SrLaAu2 (Fm-3m) was studied in r2SCAN meta-GGA, where its plasma frequency equals 4.86 eV, its rms Fermi velocity equals 5.68 ×10⁵ m/s and its resistivity times mean free path equals 12.4 ×10⁻¹⁶ Ω m².

Within r2SCAN meta-GGA, monoclinic intermetallic CoPd6Cu (C2/m, no. 12) is found to have a magnetic moment of 0.46 μB per atom.

Within r2SCAN meta-GGA, monoclinic intermetallic La4CuIn (C2/c, no. 15) is found to have an electrons per atom (filled shells, La 5d) of 2.3, a band centre from the Fermi level (filled shells, La 5d) of -1.21 eV, an electrons per atom (filled shells, La 4f) of 0.1, a band centre from the Fermi level (filled shells, La 4f) of -0.90 eV, an electrons per atom (filled shells, Cu 3d) of 9.7 and a band centre from the Fermi level (filled shells, Cu 3d) of -3.24 eV.

Within r2SCAN meta-GGA, tetragonal intermetallic Y5CoRh4 (P4/mmm, no. 123) (remark: metallic, and in good metals electrons carry most of the heat) is found to have a bulk over shear modulus of 2.57, a longitudinal sound speed of 4.59 km/s, a transverse sound speed of 2.32 km/s, a mean sound speed of 2.60 km/s, a Debye temperature of 286 K and a minimum lattice thermal conductivity of 0.70 W/(m K).

Within r2SCAN+U shifted to the HSE06 gap, monoclinic tin vanadium oxide (SnV3O9) (Cc, no. 9) is found to have a refractive index at 589 nm (at 9° from a) of 2.37, a refractive index at 589 nm (nearly perpendicular to the ab plane) of 2.79 and a refractive index at 589 nm (along b) of 3.10.

monoclinic calcium niobium nitride (Ca2NbN3) (C2/c, no. 15) was studied in r2SCAN meta-GGA, where its bulk modulus equals 122 GPa.

monoclinic intermetallic YAu2In4 (P21/m, no. 11) was studied in r2SCAN meta-GGA, where its mean Bader charge (Y) equals 1.65 e, its mean Bader charge (Au) equals -1.30 e and its mean Bader charge (In) equals 0.24 e.

Within r2SCAN meta-GGA, 2H-YCuO2 (P63/mmc, no. 194) is found to have an elastic constant (C11) of 191 GPa, an elastic constant (C12) of 68.6 GPa, an elastic constant (C13) of 93.3 GPa, an elastic constant (C33) of 288 GPa and an elastic constant (C44) of 14.3 GPa.

Within r2SCAN meta-GGA, tetragonal Cu6GeSi (P4/mmm, no. 123) is found to have an electrons per atom (filled shells, Si 3p) of 3.4 and a band centre from the Fermi level (filled shells, Si 3p) of -4.49 eV.

monoclinic C10H24N2O2 (P21, no. 4) was studied in r2SCAN+rVV10, where its hole mass (along b) equals 12 m_e.

Within r2SCAN meta-GGA, tetragonal francium mercury fluoride (Fr3Hg2F7) (I4/mmm, no. 139) is found to have an electron effective mass of 0.48 electron masses.

Within GW (G₀W₀@r2SCAN), BaCa2Bi2 (P-3m1) is found to have a theoretical least direct gap of 2.05 eV, a quasiparticle weight at valence top of 0.76, a quasiparticle weight at conduction bottom of 0.77, a theoretical band gap with spin-orbit coupling of 1.64 eV and a theoretical least direct gap with spin-orbit coupling of 1.71 eV.

trigonal cesium cadmium indium bromide (CsCdInBr6) (P312, no. 149) was studied in r2SCAN+rVV10 shifted to the HSE06 gap, where its onset of direct absorption at 1 per μm equals 4.16 eV, its theoretical onset above band gap equals 0.20 eV, its onset of direct absorption at 10 per μm equals 4.55 eV, its direct absorption at 589 nm equals 0.00 per μm and its efficiency of an ideal solar cell 0.5 μm thick by direct absorption equals 0.0 %.

Within r2SCAN meta-GGA, hexagonal intermetallic Ti5Cu (P-62m, no. 189) is found to have a states at the Fermi level of 1.12 per eV per atom.

Within r2SCAN meta-GGA, tetragonal magnesium nickel palladium nitride (MgNi2PdN) (P4/mmm, no. 123) is found to have an absorption of a small sphere in water (400 to 700 nm) of 17 μm²/μm³ and an absorption of a small sphere in water (700 to 1350 nm) of 5.6 μm²/μm³.

monoclinic intermetallic Li5MgAu6 (P2/m, no. 10) was studied in r2SCAN meta-GGA, where its formation energy equals -0.55 eV per atom.